compound & space group & system & theory & remark & A$_{iso}$(²⁹Si) [MHz] & axial spin-dipolar term b of the ²⁹Si A-tensor (A∥ = a$_{iso}$ + 2b) [MHz] \\
\hline
diamond cubic Si & Fd-3m & In on Si's site next to S on Si's site, charge 0, spin 1/2, about C3v symmetry, nucleus: Si with 4 Si at 2.35 to 2.36 Å, 5.86 Å from the atom with the most spin, mean of 3 alike & DD-PBE0 on HSE06 geometries & probably depends on the cell's size; the isotropic part lacks core polarization & -16.9 & -0.29 \\
4H-silicon carbide & - & Si-site Ru, 4H polytype, charge +1, spin 1/2, on the hexagonal site of Si, about C1 symmetry, nucleus: Si with 4 C at 1.88 to 1.91 Å, 3.1 Å from the atom with the most spin & PBEsol on HSE06 geometries & sensitive to the k-mesh; the isotropic part lacks core polarization & -25.7 & -3.80 \\